Simulation summary

Q: What does r²SCAN+U give for the bismuth manganese oxide Bi12MnO20 (space group #5)?
A: The number of electrons in occupied 6s states per Bi atom is 1.7, the VBM-referenced center of mass of the occupied Bi 6s partial DOS is -9.11 eV, the number of electrons in occupied 6p states per Bi atom is 1.4, the VBM-referenced center of mass of the occupied Bi 6p partial DOS is -4.32 eV, the number of electrons in occupied 3d states per Mn atom is 4.9 and the VBM-referenced center of mass of the occupied Mn 3d partial DOS is -4.08 eV.